Simulation summary

When Th5Ge3 in P63/mcm is calculated with r2SCAN+rVV10, the ΔHf is -0.65 eV atom⁻¹.